Calculated properties

Crystal; Symmetry; Case; Functional; Remark; Result; observed
PtCo3Pd; Imm2; -; PBEsol; -; "density 12.84 g/cm³; mean distance to the nearest neighbour 2.525 Å; lattice constant a 2.627 Å; lattice constant b 3.581 Å; lattice constant c 13.15 Å; mean distance from the Pt site to its 12 nearest neighbours 2.605 Å"; -
CaYZn2Ga4; Amm2; -; r2SCAN; -; "density 5.893 g/cm³; mean distance to the nearest neighbour 2.717 Å; lattice constant a 6.636 Å; lattice constant b 4.365 Å; lattice constant c 10.48 Å; mean distance from the Zn site to its 9 nearest neighbours 2.828 Å"; -
Lu2NO; R-3m; -; PBEsol; -; "density 12.35 g/cm³; mean distance to the nearest neighbour 2.322 Å; lattice constant a 3.302 Å; lattice constant c 16.23 Å; mean distance from the Lu site to its 6 nearest neighbours 2.338 Å"; -
VNi5As; P4/mmm; -; PBEsol; -; "density 8.403 g/cm³; mean distance to the nearest neighbour 2.400 Å; lattice constant a 3.532 Å; lattice constant c 6.644 Å; mean distance from the Ni site to its first shell of neighbours 2.519 Å"; -
WTi5Al2; P-4m2; -; r2SCAN; -; "density 6.072 g/cm³; mean distance to the nearest neighbour 2.582 Å; lattice constant a 5.058 Å; lattice constant c 5.100 Å; mean distance from the Ti site to its 14 nearest neighbours 2.952 Å"; -
GeZnO2; P4mm; -; r²SCAN+rVV10; -; "density 4.886 g/cm³; mean distance to the nearest neighbour 2.024 Å; lattice constant a 3.774 Å; lattice constant c 12.17 Å; mean distance from the Ge site to its 4 nearest neighbours 2.099 Å"; -
Ir5Ni; Cmmm; -; r2SCAN; -; "density 20.47 g/cm³; mean distance to the nearest neighbour 2.664 Å; lattice constant a 3.815 Å; lattice constant b 11.45 Å; lattice constant c 3.789 Å; mean distance from the Ni site to its 12 nearest neighbours 2.692 Å"; -
SnNi3; I4/mmm; -; r2SCAN; -; "density 9.738 g/cm³; mean distance to the nearest neighbour 2.585 Å; lattice constant a 3.726 Å; lattice constant c 14.48 Å; mean distance from the Sn site to its 12 nearest neighbours 2.610 Å"; -
LaTaP2; R-3m; -; PBEsol; -; "density 7.968 g/cm³; mean distance to the nearest neighbour 2.638 Å; lattice constant a 3.793 Å; lattice constant c 19.16 Å; mean distance from the Ta site to its 6 nearest neighbours 2.558 Å"; -
Au3Ge; I4/mmm; -; PBEsol; -; "density 16.01 g/cm³; mean distance to the nearest neighbour 2.888 Å; lattice constant a 4.125 Å; lattice constant c 8.086 Å; shortest distance from Au to another atom 2.888 Å"; -
Cu6BiSn; P-6m2; -; r2SCAN; -; "density 9.825 g/cm³; mean distance to the nearest neighbour 2.598 Å; lattice constant a 5.713 Å; lattice constant c 4.240 Å; mean distance from the Bi site to its 12 nearest neighbours 2.842 Å"; -
TaNb7; Immm; -; r2SCAN; -; "density 9.575 g/cm³; mean distance to the nearest neighbour 2.854 Å; lattice constant a 3.303 Å; lattice constant b 4.670 Å; lattice constant c 18.69 Å; mean distance from the Nb site to its first shell of neighbours 2.938 Å"; -
Mo2WIr3AlGe2; Pm; -; r2SCAN; -; "density 13.89 g/cm³; mean distance to the nearest neighbour 2.484 Å; lattice constant a 6.349 Å; lattice constant b 3.850 Å; lattice constant c 6.352 Å; β of the conventional cell 120.0 °"; -
AuGaSTe; Cc; -; HSE06; -; "density 6.579 g/cm³; mean distance to the nearest neighbour 2.384 Å; lattice constant a 9.049 Å; lattice constant b 9.235 Å; lattice constant c 6.720 Å; β of the conventional cell 130.0 °"; -
BaSe2Te; P-421m; -; HSE06; -; "density 5.845 g/cm³; mean distance to the nearest neighbour 2.779 Å; lattice constant a 7.549 Å; lattice constant c 4.217 Å; mean distance from the Te site to its 2 nearest neighbours 2.559 Å"; -
Pt6FeCo5; Immm; -; PBEsol; -; "density 15.96 g/cm³; mean distance to the nearest neighbour 2.567 Å; lattice constant a 4.419 Å; lattice constant b 5.384 Å; lattice constant c 13.30 Å; mean distance from the Pt site to its 8 nearest neighbours 2.591 Å"; -
FeSi2 (iron disilicide); Fm-3m; -; r2SCAN; -; "density 4.877 g/cm³; mean distance to the nearest neighbour 2.314 Å; lattice constant a 5.343 Å; shortest distance from Fe to another atom 2.314 Å"; "a = 5.43 Å (γ, cubic CaF2 type, metastable phase); FeSi2 (Cmce): density 4.74 g/cm³"
Fr2TeCl6; Fm-3m; +2.4% biaxial strain in the (110) plane; HSE06; -; "density 3.927 g/cm³; mean distance to the nearest neighbour 2.822 Å; shortest distance from Te to its first shell of neighbours 2.541 Å; longest distance from Te to its first shell of neighbours 2.545 Å"; -
2H-tungsten ditelluride; -; -; r²SCAN+rVV10; -; "density 9.408 g/cm³; mean distance to the nearest neighbour 2.726 Å; lattice constant a 3.545 Å; lattice constant c 14.24 Å; mean distance from the W site to its 6 nearest neighbours 2.726 Å"; WTe2 (orthorhombic, Pmn21): density 9.51 g/cm³
AuCu4; I4/mmm; -; PBEsol; -; "density 11.93 g/cm³; mean distance to the nearest neighbour 2.527 Å; lattice constant a 2.697 Å; mean distance from the Cu site to its 12 nearest neighbours 2.593 Å"; -
La4Pt2Pd2As3P; Cm; Cm order; PBEsol; -; "density 9.130 g/cm³; mean distance to the nearest neighbour 2.679 Å; lattice constant a 14.93 Å; lattice constant b 8.626 Å; lattice constant c 10.93 Å; β of the conventional cell 133.0 °"; -
GeO (germanium monoxide); Cmc21; -; rVV10; -; "density 4.715 g/cm³; mean distance to the nearest neighbour 1.972 Å; lattice constant a 4.575 Å; lattice constant b 4.872 Å; lattice constant c 11.20 Å; mean distance from the Ge site to its 4 nearest neighbours 2.193 Å"; -
Sc3Co4Si4; Immm; -; r2SCAN; -; "density 5.257 g/cm³; mean distance to the nearest neighbour 2.428 Å; lattice constant a 3.778 Å; lattice constant b 6.454 Å; lattice constant c 12.51 Å; mean distance from the Co site to its 5 nearest neighbours 2.373 Å"; -
SnSc2Se2Te2; P1; -; r2SCAN; -; "density 5.173 g/cm³; mean distance to the nearest neighbour 2.764 Å; lattice constant a 6.972 Å; lattice constant b 7.075 Å; lattice constant c 8.515 Å"; -
Sc5MnPd4; P4/mmm; spins alternating (100) planes; PBEsol; -; "density 6.893 g/cm³; mean distance to the nearest neighbour 2.786 Å"; -
Mo4Ag3O12; Im-3; -; r2SCAN; -; "density 6.549 g/cm³; mean distance to the nearest neighbour 2.024 Å; lattice constant a 7.698 Å; mean distance from the Ag site to its 4 nearest neighbours 2.468 Å"; -
MoFe4Au; F-43m; -2% biaxial strain in the (001) plane; PBEsol; doubtful; "density 11.93 g/cm³; mean distance to the nearest neighbour 2.434 Å; shortest distance from Au to its first shell of neighbours 2.713 Å; longest distance from Au to its first shell of neighbours 2.859 Å; strain normal to the (001) plane 1.954 %"; -
Mn3Ni; P-4m2; -; PBEsol; -; "density 8.909 g/cm³; mean distance to the nearest neighbour 2.440 Å; lattice constant a 3.469 Å; lattice constant c 3.461 Å; mean distance from the Ni site to its 12 nearest neighbours 2.451 Å"; -
C3Ge3Si2; R3m; -; r2SCAN; -; "density 4.374 g/cm³; mean distance to the nearest neighbour 1.986 Å; lattice constant a 3.481 Å; lattice constant c 33.66 Å; mean distance from the C site to its 4 nearest neighbours 2.027 Å"; -
BaNbAs2O8; P-3m1; -; r2SCAN; -; "density 4.356 g/cm³; mean distance to the nearest neighbour 1.817 Å; lattice constant a 5.530 Å; lattice constant c 7.313 Å; mean distance from the As site to its 4 nearest neighbours 1.700 Å"; -
HgCu2SbS4; I-42m; -; r2SCAN; -; "density 5.450 g/cm³; mean distance to the nearest neighbour 2.367 Å; lattice constant a 5.607 Å; lattice constant c 11.20 Å; mean distance from the Hg site to its 4 nearest neighbours 2.579 Å"; -
Li8TiSnO8; Amm2; -; HSE06; -; "density 3.174 g/cm³; mean distance to the nearest neighbour 1.905 Å; lattice constant a 6.231 Å; lattice constant b 8.007 Å; lattice constant c 7.340 Å; mean distance from the Ti site to its 4 nearest neighbours 1.823 Å"; -